DFT results

According to r²SCAN, L12 TaCo3(311) surface (5.4 Å thin film) has a vacuum work function of 4.3 eV.

At the PBEsol level, the (10-10) surface of La3In2Ge (P-3m1) (4.7 Å film) shows a vacuum work function of 3.4 eV.